According to PET-OMat-S (machine-learned potential), HgCuSSe (P3m1) (remark: without LO-TO splitting) has a highest optical phonon frequency at Γ of 291 1/cm.
At the DFT-r2SCAN level, AuAg2In4 (C2/m) (remark: without LO-TO splitting) shows a highest optical phonon frequency at Γ of 159 1/cm.
According to MACE-MPA-0 (machine-learned potential), Nb2V2Cr6CoNi (P2/m) (remark: without LO-TO splitting) has a highest optical phonon frequency at Γ of 272 1/cm.
At the DFT-PBEsol level, Cs2SnCl5Br (I4mm) (remark: without LO-TO splitting) shows a highest optical phonon frequency at Γ of 292 1/cm.
At the PET-MAD-S 1.6 (machine-learned potential) level, Cd3Zn3SeTe5 (P3m1) (remark: without LO-TO splitting) shows a highest optical phonon frequency at Γ of 216 1/cm.
At the DFT-PBEsol level, Mg2ZnAl (Amm2) (remark: without LO-TO splitting) shows a highest optical phonon frequency at Γ of 307 1/cm.
According to GFN1-xTB (tight binding), NbPt7 (Fm-3m) (remark: without LO-TO splitting) has a highest optical phonon frequency at Γ of 160 1/cm.
At the MACE-MPA-0 (machine-learned potential) level, TiV2Co (Immm) (remark: without LO-TO splitting) shows a highest optical phonon frequency at Γ of 263 1/cm.
At the DFT-PBEsol level, Sc8AsP3S4 (R-3m) (remark: without LO-TO splitting) shows a highest optical phonon frequency at Γ of 353 1/cm.
According to MACE-MPA-0 (machine-learned potential), NbVFe6 (P-6m2) (remark: without LO-TO splitting) has a highest optical phonon frequency at Γ of 221 1/cm.
At the DFT-PBEsol level, La3Si2 (P4/mbm) (remark: without LO-TO splitting) shows a highest optical phonon frequency at Γ of 333 1/cm.
At the MACE-MPA-0 (machine-learned potential) level, InSn2Sb3 (Cm) (remark: without LO-TO splitting) shows a highest optical phonon frequency at Γ of 163 1/cm.